DFT results

Calculations on m-phase HfO2 (P21/c) containing indium at 6.25% and tantalum at 6.25% of all cations (cell and ions relaxed to zero stress, single Hf28In2Ta2O64 SQS cell) with HSE06 on r2SCAN+rVV10 geometries (remark: not checked against measurements) yield a highest occupied level relative to that of the polar Pca2_1 phase, aligned at the anions of 0.03 eV and a CBM relative to the polar Pca21 phase's CBM, anion-aligned of -0.13 eV.
With HSE06 on r2SCAN+rVV10 geometries, we obtain for the antipolar Pbca phase of Hf0.5Zr0.5O2 with Ga and Ta substituted on 3.12% and 3.12% of the cation sites, respectively (cell and ions relaxed to zero stress, single Hf15Zr15GaTaO64 SQS cell) (remark: not checked against measurements) a highest occupied level relative to that of the polar Pca2_1 phase, aligned at the anions of -0.09 eV and a CBM relative to the polar Pca21 phase's CBM, anion-aligned of -0.11 eV.
Calculations on vacancy-compensated antipolar Pbca-ZrO2 (6.25 cation% Gd, 6.25 cation% Sc, 3.12% of O sites vacant) (cell and ions relaxed to zero stress, single Zr28Gd2Sc2O62 SQS cell) with HSE06 on r2SCAN+rVV10 geometries (remark: not checked against measurements; a more distorted form of the stress-free polar phase is lower; 4f levels left out) yield a highest occupied level relative to that of the polar Pca2_1 phase, aligned at the anions of -0.10 eV and a CBM relative to the polar Pca21 phase's CBM, anion-aligned of 0.00 eV.
With HSE06 on r2SCAN+rVV10 geometries, we obtain for charge-compensated Be-doped tetragonal Hf0.5Zr0.5O2 (P42/nmc) with Be on 6.25% of cation sites and vacancies on 3.12% of O sites (cell and ions relaxed to zero stress, single Hf15Zr15Be2O62 SQS cell) (remark: not checked against measurements) a highest occupied level relative to that of the polar Pca2_1 phase, aligned at the anions of -0.09 eV and a CBM relative to the polar Pca21 phase's CBM, anion-aligned of 0.09 eV.
With HSE06 on r2SCAN+rVV10 geometries, we obtain for charge-compensated Lu-doped tetragonal HfO2 (P42/nmc) with Lu on 6.25% of cation sites and vacancies on 1.56% of O sites (cell and ions relaxed to zero stress, single Hf30Lu2O63 SQS cell) (remark: not checked against measurements) a highest occupied level relative to that of the polar Pca2_1 phase, aligned at the anions of -0.07 eV and a CBM relative to the polar Pca21 phase's CBM, anion-aligned of 0.97 eV.
Calculations on antipolar o-Hf0.5Zr0.5O2 (Pbca) doped with 3.12 cat.% Ta and with N on 1.56% of the anion sites (cell and ions relaxed to zero stress, single Zr16Hf15TaO63N SQS cell) with HSE06 on r2SCAN+rVV10 geometries (remark: not checked against measurements) yield a highest occupied level relative to that of the polar Pca2_1 phase, aligned at the anions of -0.19 eV and a CBM relative to the polar Pca21 phase's CBM, anion-aligned of -0.10 eV.
Calculations on oxygen-deficient Hf0.75Zr0.25O2 in the antipolar Pbca phase, with 1.56% of oxygen sites empty and no charge compensation (cell and ions relaxed to zero stress, single Hf24Zr8O63 SQS cell) with HSE06 on r2SCAN+rVV10 geometries (remark: not checked against measurements) yield a highest occupied level relative to that of the polar Pca2_1 phase, aligned at the anions of -0.08 eV and a CBM relative to the polar Pca21 phase's CBM, anion-aligned of 0.00 eV.
With HSE06 on r2SCAN+rVV10 geometries, we obtain for monoclinic ZrO2, space group P21/c, with Te substituted on 3.12% of the cation sublattice (cell and ions relaxed to zero stress, single Zr31TeO64 SQS cell) (remark: not checked against measurements) a highest occupied level relative to that of the polar Pca2_1 phase, aligned at the anions of -0.07 eV and a CBM relative to the polar Pca21 phase's CBM, anion-aligned of -0.26 eV.